{"formula": "amorphous InGaZnO4 of low density (5.24 g/cm³)", "case": "O atom (bonded to 1 In, 1 Ga and 1 Zn at 1.89 to 2.05 Å), defect-free, quenched sample 4", "xc": "r²SCAN with semicore states", "remark": "such values missed their lab check; a learned potential made the glass", "¹⁷O quadrupole coupling constant (C_Q) [MHz]": 4.78}
{"formula": "amorphous SiO2 surface bearing 4.1 OH per square nanometre", "case": "etch step (*O)3Si(OH) + HCl(g) + H2O(g) → (*O)3SiCl + H2O(g) + H2O(g) (HCl replacing OH, with H2O as the proton's relay), site with one Si atom initially bonded to four O atoms (1.59, 1.61, 1.64, 1.65 Å), 1.45 nm² surface cell", "xc": "rev-vdW-DF2//r²SCAN+rVV10", "remark": "r2SCAN+rVV10 missed its lab check on barriers; a higher saddle may lie on the way; one patch of a glass that a learned potential made; one site of one small amorphous model; the saddle covers only a later part of the step; the surface is metastable, as it has a lower form", "activation energy from the adsorbed state [eV]": 1.11, "transition-state energy relative to the separated reactants [eV]": -0.02, "overall barrier including desorption (largest rise from any state to a later one) [eV]": 1.64}
{"formula": "Mo(110) (clean surface)", "case": "reaction Mo(NtBu)2(NMe2)2 → Mo(NtBu)2(NMe2)* + NMe2* (Mo(NtBu)2(NMe2)2 = bis(tert-butylimido)bis(dimethylamido)molybdenum) at a full inhibitor layer of ethanol (bound by EtOH → C2H5O* + ½ H2; 5.9 per nm²), 1.54 nm² supercell, gas pressure 10 Pa", "xc": "transition-state theory on r²SCAN+rVV10", "remark": "not checked against measurements; an unconfirmed saddle; its electronic state is in doubt; the inhibitors move aside, over an unknown barrier; with estimated vibrations", "log10 A (s⁻¹), reaction from the adsorbed state, 250 °C": 8.5, "log10(k/s⁻¹) from the adsorbed state at 250 °C": -19.0}
{"formula": "Hf(NEtMe)4 adsorbed on 4H-SiC(0001), with one H on each top Si atom", "case": "associative (non-dissociative) adsorption at 0.64 nm⁻²", "xc": "r²SCAN+rVV10", "shortest adsorbate-surface H···H contact (non-bonded) [Å]": 2.31, "largest change in d(Hf–N) from the free to the adsorbed molecule [Å]": 0.016}
{"formula": "HfO2", "sg": "Pca21, No. 29", "case": "N_{O}, charge +2, spin 1/2, on the O site with 3 Hf at a mean 2.10 Å, about C1 symmetry, nucleus: Hf with 6 O at 2.05 to 2.20 Å and 1 N at 2.20 Å, 2.2 Å from the atom with the most spin", "xc": "DD-PBE0 on HSE06 geometries", "remark": "the electron may be partly the host's own; the isotropic part lacks core polarization", "isotropic hyperfine coupling constant of ¹⁷⁷Hf [MHz]": -13.3, "dipolar ¹⁷⁷Hf hyperfine coupling constant T (A∥ = a_iso + 2T) [MHz]": -0.21}
{"formula": "Si(100)-(2×1), with one F on each dimer atom", "case": "etch step F2(g) → F (on a further Si and a further Si) + F (on its neighbour Si), with the surface's Si-Si parted (the first reaction of F2 near the Ge-Si dimer bond of (*Si)2(*SiF)GeF; Ge in place of the reacting Si atom), 1.18 nm² cell", "xc": "transition-state theory on r²SCAN+rVV10", "remark": "this method missed its lab check on barriers; another bond may react more easily", "log10 of the rate per vacant site in s⁻¹ for barrier crossing from the gas phase, 1 Torr and 250 °C": 4.2, "log10 of the rate per vacant site in s⁻¹ for barrier crossing from the gas phase, 1 Torr and 600 °C": 3.8}
{"formula": "Al3Sc", "sg": "Pm-3m", "case": "randomly placed Sc atoms on Al sites, 5.8 per 100 lattice sites, or 8% of the Al sites", "xc": "GGA-PBEsol", "root-mean-square displacement of atoms from their ideal lattice positions [Å]": 0.06, "largest principal strain against the perfect crystal at equal volume (in any cell, uncertain by up to 2 points) [%]": 0.1}
{"formula": "Ru(0001), with a quarter layer of O in hcp hollows (2×2)", "case": "surface O atom (bonded to 2 Ru, and to Ge of the adsorbate; 0.5 Å above the adsorbate-free surface's top heavy atom) beside reacted GeCl4 (split into Cl2Ge (on O and Ru) and 2 × Cl (on Ru)), coverage 0.99 per nm²", "xc": "PBEsol ΔSCF on r²SCAN+rVV10 geometries", "remark": "its lab check passed, but had no case like this; other products may be lower", "O 1s core-electron binding energy (CEBE) from E_F on a scale anchored to one measured line [eV]": 530.04}
{"formula": "near-interface Si dangling bond with three N back-bonds at Si3N4 on both polar faces of GaN", "case": "1.0 Å into the amorphous Si3N4 from interface 2, the N face, (000-1), of GaN against Si3N4, total charge 0, reaction: Si• + HF → Si-F + H", "xc": "HSE06 + transition-state theory with a kT/h prefactor", "remark": "one path at one site in one model; the released atom ends up bonded, not free; not checked against measurements", "log10(k_f/s⁻¹) with zero-point energy correction at 125 °C": 9.6, "log10(k_f/s⁻¹) with zero-point energy correction at 400 °C": 11.2}
{"formula": "gas-phase reaction e + CF2Br → CF2 + Br⁺ + 2e", "xc": "PBE0-D3(BJ)//ωB97X-D3(BJ)", "remark": "not checked against measurements", "thermodynamic threshold (T = 0 K) [eV]": 13.48}